{"compound": "Ca2LaAl9", "space_group": "R-3m", "system": "Ba substituting for La, 1 in 4", "method": "r2SCAN+SOC", "remark": "doubtful: it includes the strain energy of another functional's geometry", "substitution energy [eV]": 1.09}
{"compound": "Ti5MnIr6", "space_group": "P2/m, monoclinic", "system": "Ta dopant on a Ti site (Ta_Ti) (next to 8 Ir and 4 Ti), site fraction 1/10", "method": "DFT (PBEsol)", "remark": "not the ground state", "substitution energy [eV]": 0.76}
{"compound": "In4Al2N3P3", "space_group": "Cm", "system": "S substituting for P (next to 2 Al and 2 In), 1 in 9", "method": "hybrid DFT (HSE06)", "substitution energy [eV]": -1.27}
{"compound": "BaGd2CoO5", "space_group": "Immm", "system": "Cu substituting for Co, 1 in 4", "method": "DFT (r2SCAN)", "remark": "doubtful", "substitution energy [eV]": 0.69}
{"compound": "NiAs-type AlP", "space_group": "P63/mmc", "system": "Te substituting for P, 1 in 18", "method": "vdW-DF-C09", "remark": "doubtful: it includes the strain energy of another functional's geometry", "substitution energy [eV]": 0.37}
{"compound": "Nb5Si3", "space_group": "Fmmm", "system": "Pt substituting for Nb (11-fold site), 1 in 20", "method": "rev-vdW-DF2", "remark": "doubtful: it includes the strain energy of another functional's geometry", "substitution energy [eV]": 1.04}
{"compound": "CuAl2-type Ta2Ni", "space_group": "I4/mcm", "system": "Na substituting for Ta, 1 in 16", "method": "hybrid DFT (HSE06)", "substitution energy [eV]": 3.72}
{"compound": "Cs2NbOCl5", "space_group": "I4mm", "system": "Br substituting for Cl (site 1 of 2), 1 in 20", "method": "hybrid DFT (HSE06)", "substitution energy [eV]": 0.38}
{"compound": "Ti2InN", "space_group": "P63/mmc, hexagonal", "system": "B dopant on a N site (B_N), site fraction 1/8", "method": "DFT (LDA)", "remark": "doubtful: it includes the strain energy of another functional's geometry", "substitution energy [eV]": 3.14}
{"compound": "Sn2Ge7Si3", "space_group": "Cm, monoclinic", "system": "Bi dopant on a Sn site (Bi_Sn) (next to 3 Ge and 1 Si), site fraction 1/6", "method": "DFT (PBEsol)", "remark": "doubtful", "substitution energy [eV]": 0.84}
{"compound": "Al5BN3As3", "space_group": "P3m1, trigonal", "system": "P dopant on a N site (P_N) (site 1 of 3), site fraction 1/12", "method": "SevenNet-l3i5 (machine-learned potential)", "remark": "doubtful: it relaxed to a cell whose proportions differ from the given one's by over 8%", "substitution energy [eV]": 1.26}
{"compound": "gamma-TiAl", "system": "Y dopant on a Ti site (Y_Ti), site fraction 1/16", "method": "DFT (LDA)", "remark": "doubtful: it includes the strain energy of another functional's geometry", "substitution energy [eV]": 0.94}
{"compound": "RbTl2InBr4", "space_group": "P2/m, monoclinic", "system": "Pb dopant on a Tl site (Pb_Tl) (site 1 of 2), site fraction 1/8", "method": "DFT (PBEsol)", "substitution energy [eV]": 1.28}
{"compound": "Ba2BiTaO6", "space_group": "R-3", "system": "Mg substituting for Bi, 1 in 4", "method": "DFT (r2SCAN)", "remark": "doubtful", "substitution energy [eV]": -2.90}
{"compound": "Ba2CuGa7", "space_group": "Cmm2", "system": "Al substituting for Ga (site 2 of 5), 1 in 21", "method": "AM05", "remark": "doubtful: it includes the strain energy of another functional's geometry", "substitution energy [eV]": 0.39}
{"compound": "GeSi5C2", "space_group": "P3m1", "system": "N substituting for C (next to 4 Si), 1 in 8", "method": "MS-PBEl", "remark": "doubtful: it includes the strain energy of another functional's geometry", "substitution energy [eV]": 0.25}